Simulation summary

With PBEsol, we obtain for NbSiC2 (R3m, #160) a N(E) within ~0.2 eV of EF of 0.466 states/eV per atom and an average vF of 3.324 10⁵ m/s. Calculations on Sn8S4SeTe3 (C2/m) with PBEsol (remark: doubtful: it includes the strain energy of another functional's geometry) yield a formation enthalpy of -0.4 eV per atom.